Simulation summary

When the reaction Co(acac)* + H* → Co* + Hacac* on Co/Si-terminated CoSi(100) (Hacac: acetylacetone (enol), acac: acetylacetonate) is calculated with RPBE//rev-vdW-DF2 (remark: this method puts whole depositions too far uphill), the ΔrE for separately adsorbed species is 0.65 eV. When Al(Me-amd)Cl adsorbed on Al/Co-terminated CoAl(110) (Me-amd: N,N'-dimethylacetamidinate) is calculated with RPBE//rev-vdW-DF2 (remark: the same calculation in rev-vdW-DF2 missed its lab check), the formation energy relative to Al(s), CH₄(g), NH₃(g), HCl(g) and H₂(g) is 2.30 eV. We ran RPBE//rev-vdW-DF2 on the reaction W(N(CH3)2)* + H* → W* + HN(CH3)2* on Si-terminated tetragonal WSi2(112) (remark: this method puts whole depositions too far uphill) and found that its ΔrE for separately adsorbed species is 1.30 eV. We ran r²SCAN ΔSCF on the (V_Hf + Hᵢ) complex in HfO₄Si in I4₁/amd, No. 141 (charge -3, atom: O with 1 H at 0.98 Å, 1 Si at 1.64 Å and 1 Hf at 2.25 Å, 1.0 Å from the defect) (remark: such values missed their lab check) and found that its O 1s core-level shift relative to the perfect crystal is 0.93 eV, its initial-state component of the oxygen 1s XPS chemical shift, referenced to the defect-free host is 0.27 eV and its screening contribution to the O 1s binding-energy shift with respect to the pristine crystal is 0.66 eV. When gaseous SiH2(NEt2)2 (name: bis(diethylamino)silane (BDEAS)) is calculated with r²SCAN-D4//ωB97X-D3(BJ) (remark: not checked against measurements), the vertical IE is 7.28 eV and the adiabatic ionization energy (AIE) is 7.15 eV. We ran scalar-relativistic CCSD(T) on an isolated Ba⁰–W⁰ atom pair (lowest electronic state found, classical scattering, repulsive part of the potential, vs. center-of-mass energy) (remark: not checked against measurements; less sure, as one determinant describes the pair poorly) and found that its momentum-transport cross section for collisions at 100 eV is 5.80 Å² and its momentum-transport cross section for collisions at 300 eV is 3.79 Å². When a Cl atom (in Cl2Si; bonded to Si, and to Ir of the surface) of reacted SiH2Cl2 (split into Cl2Si (on Ir) and 2 × H (on Ir)) on adsorbate-free Ir(111) (at a coverage of 0.98/nm²) is calculated with PBEsol ΔSCF on r²SCAN+rVV10 geometries (remark: its lab check passed, but had no case like this; other products may be lower), the BE(Cl 2p3/2) relative to the Fermi edge with single-line experimental calibration is 198.85 eV. We ran r²SCAN+rVV10 on a freestanding (111)-oriented Hf₀.₅Zr₀.₅O₂ thin film 8 cation layers thick, cut from the ferroelectric orthorhombic Pca2_1 phase (polar along c, Hf and Zr ordered in alternate layers, after adsorption of 4 H₂O on each face of the 45 Å² cell) (remark: not checked against measurements; includes the effect of the field from its faces' net charge) and found that its slab energy in excess of the bulk crystal and free H₂O at 0 K, divided by the total area of both surfaces is -0.082 J/m^2 and its relative energy (references: bulk monoclinic P21/c and free H₂O, 0 K) is 24.1 meV per cation. We ran harmonic transition-state theory on rev-vdW-DF2 on Br loss from adsorbed Mo(NH)Br₄ to give Mo(NH)Br₃* and Br* on β-Mo₂N(001) with Mo/N termination (remark: this method missed its lab check on barriers; the program warned about an electronic state) and found that its log10(k_rev/s⁻¹) at 300 °C, per site at unit coverages is 1.5. We ran PBE0-D3(BJ) on gaseous TiCl4 and found that its molecular dipole moment is 0.00 D, its energy of the highest occupied molecular orbital is -9.63 eV, its calculated HOMO–LUMO gap is 5.93 eV, its E_ZPVE is 15.2 kJ mol⁻¹, its standard entropy S° at 298 K is 351 J/(mol K) and its harmonic vibrational frequency of the most intense IR band is 509 cm^-1. When the SiN adsorbate on the Al/Ir-terminated IrAl(110) facet is calculated with optB88-vdW//rev-vdW-DF2 (remark: the same calculation in rev-vdW-DF2 missed its lab check), the formation energy relative to NH₃(g), SiH₄(g) and H₂(g) is -0.19 eV. When Naᵢ in AsGa (charge state +1, free-carrier scattering neglected, defect concentration 1 × 10²⁰ cm⁻³) is calculated with PBEsol (partly with r²SCAN force constants) + T-matrix and Boltzmann transport (remark: the same calculation in r2SCAN missed its lab check on dopants that give free carriers; the defect's scattering is probably a little low), the avg. phonon-defect scattering rate (ΔIFC only, f = 0.5 THz) is 0.012 ns⁻¹, the avg. phonon-defect scattering rate (ΔIFC only, f = 1 THz) is 0.28 ns⁻¹, the avg. phonon-defect scattering rate (ΔIFC only, f = 1.5 THz) is 3.0 ns⁻¹, the avg. phonon-defect scattering rate (ΔIFC only, f = 2 THz) is 28 ns⁻¹, the avg. phonon-defect scattering rate (ΔIFC only, f = 3 THz) is 67 ns⁻¹ and the avg. phonon-defect scattering rate (ΔIFC only, f = 4 THz) is 25 ns⁻¹. We ran r²SCAN+rVV10 on the reaction N-H* + Hf(NEt2)4 → N-Hf(NEt2)3* + HNEt2 (first ligand exchange) on β-Si3N4(0001) with 6.0 NH2 and 6.0 NH per nm² (1.50 nm² cell) (remark: this method missed its lab check on barriers) and found that its activation energy from the adsorbed state is 1.17 eV, its transition-state energy relative to the separated reactants is 0.18 eV and its Eb,rev referenced to the adsorbed products is 0.20 eV. When a C atom (in CO; bonded to O, and to 3 Mo of the surface) of the adsorbed product of the step CoCp(CO)2 → Co(C5H5)(CO)* + CO* on adsorbate-free Mo(110) (at a coverage of 0.89/nm²) is calculated with RPBE ΔSCF on r²SCAN+rVV10 geometries (remark: its lab check passed, but had no case like this; the product may have lower forms), the BE(C 1s) relative to the Fermi edge with single-line experimental calibration is 284.52 eV. We ran r²SCAN+rVV10 with HSE06 band edges on Fᵢ in monoclinic As₂Se₃ in P2₁/c, No. 14 (remark: a lower state may be missing) and found that its ZPL energy for electron capture by the 0 charge state is 1.42 eV, its relaxation energy for electron capture in charge state 0 is 0.32 eV, its mean phonon energy of the q → q − 1 electron-capture transition with q = 0 is 26 meV, its lower bound on the electron–phonon coupling strength (Huang–Rhys S) for electron capture at defect charge 0 is 12.5, its classical ΔEb for nonradiative electron capture at charge 0 is 0.92 eV and its emission bandwidth at room temperature for electron capture by a center of charge 0 is 0.32 eV. When an isolated Ar⁰–Zn⁰ atom pair (lowest-energy electronic solution found, vs. two non-interacting atoms) is calculated with scalar-relativistic r²SCAN (remark: not checked against measurements), the interaction energy ΔE_int at 3 Å is 0.128 eV, the interaction energy ΔE_int at 3.25 Å is 0.056 eV and the interaction energy ΔE_int at 3.5 Å is 0.022 eV.